Calculated properties

| crystal | symmetry | case | method | remark | result | lab value |
|---|---|---|---|---|---|---|
| Ga8 P7 Sb1 | I-42m | - | PBEsol | - | hole mass (harmonic mean over directions) 0.193 m_e | - |
| Mg3 Pb2 S4 Se2 Zn1 | P1 | - | PBEsol | - | hole mass (harmonic mean over directions) 1.068 m_e | - |
| O8 P2 Rb1 Ta1 | C2/m | uniaxially strained by +1.5% along [001] | HSE06 | doubtful | hole mass (harmonic mean over directions) 3.599 m_e | - |
| phosphoric acid (H3PO4) | Cm | at 2 GPa | LDA | doubtful: it relaxed to a cell whose proportions differ from the given one's by over 8% | hole mass (harmonic mean over directions) 2.052 m_e | - |
| Ge1 O5 Sr3 | P-43m | - | HSE06 | doubtful | hole mass (harmonic mean over directions) 1.460 m_e | - |
| Cl1 Cs1 Ge1 O6 | P312 | uniaxially strained by +0.8% along [11-20] | optB88-vdW | doubtful | hole mass (harmonic mean over directions) 5.715 m_e | - |
| MgScAlTe4 | I-4 | -0.5% uniaxial strain along [110] | r²SCAN | doubtful | hole mass (harmonic mean over directions) 0.979 m_e | - |
| C2 Cl1 N1 O1 | P-1 | at 1.5 GPa | HSE06+D3 | doubtful | hole mass (harmonic mean over directions) 4.447 m_e | - |
| O4 Pb1 W1 | P2_13 | in the unit cell of WSnO4 | AM05 | - | hole mass (harmonic mean over directions) 4.275 m_e | - |
| F3 Hg1 Tl1 | Pm-3m | - | PBEsol | doubtful | hole mass (harmonic mean over directions) 0.817 m_e | - |
| HfTeSe4 | C2/m | - | rev-vdW-DF2 | - | hole mass (harmonic mean over directions) 0.147 m_e; shear modulus (Hill average) 21.33 GPa; Young's modulus (Hill average) 52.23 GPa; Poisson's ratio (Hill average) 0.225 | - |
| Mg1 O8 Zn7 | Cm | -0.8% (100) biaxial strain | vdW-DF-C09 | - | hole mass (harmonic mean over directions) 0.585 m_e | - |
| Bi3InS6 | R3m | - | rMS-RPBEl | - | hole mass (harmonic mean over directions) 0.970 m_e | - |
| O9 Si4 Sn1 | C2 | - | r²SCAN+rVV10 | doubtful | hole mass (harmonic mean over directions) 2.788 m_e | - |
| Ag1 Al2 Cu1 S4 | I-42m | - | SCAN | - | hole mass (harmonic mean over directions) 0.742 m_e | - |
| GaO | Imm2 | - | r²SCAN-L | - | hole mass (harmonic mean over directions) 0.548 m_e | - |
| O6 Sr2 Ti1 Zr1 | P4/mmm | in the unit cell of Ca2ZrTiO6 | PBEsol | doubtful | hole mass (harmonic mean over directions) 1.240 m_e | - |
| Bi2 O4 Sr1 | C2/m | -2% (100) biaxial strain | r²SCAN+D3(BJ) | doubtful | hole mass (harmonic mean over directions) 1.470 m_e | - |
| C14H24Sn2 | C2/m | - | r²SCAN+D3(BJ) | doubtful | hole mass (harmonic mean over directions) 2.511 m_e | - |
| HZO (HfZrO4) | Cmmm | - | r²SCAN | - | hole mass (harmonic mean over directions) 1.935 m_e | - |
| zinc(II) oxide (ZnO) | P3m1 | uniaxially strained by -2.4% along [11-20] | LDA | - | hole mass (harmonic mean over directions) 0.453 m_e | unstrained ZnO (P63mc): hole mass 0.59 m_e (overall value) |
| Na2YLaO4 | P2/m | - | LDA | - | hole mass (harmonic mean over directions) 1.304 m_e | - |
| KErS2 | P63/mmc | - | r²SCAN | - | hole mass (harmonic mean over directions) 0.702 m_e; largest spin moment on one atom 2.915 μB | - |
| molybdenum diselenide (MoSe2) | P-6m2 | at 2 GPa | LDA | - | hole mass (harmonic mean over directions) 0.996 m_e | MoSe2 (phase not stated): hole mass 0.67 m_e (monolayer, spin-resolved, lighter of two spin-split valence bands) |